DFT results

We ran r2SCAN-L on Ru4As6BiP (Cm) (remark: doubtful: it includes the strain energy of another functional's geometry) and found that its energy relative to the composition-weighted average of Ru₂As₃P and Ru₂As₃Bi in their Pm forms is 14.47 meV atom⁻¹.